DFT results

| compound | symmetry | theory | ω<sub>p</sub>,intra [eV] |
|---|---|---|---|
| CaY<sub>6</sub>SbS<sub>7</sub> | F-43m | r2SCAN, from the optical spectrum | 3.49 |
| MgZnSc6Ti8N16 | Pmm2 | r2SCAN, from the optical spectrum | 4.09 |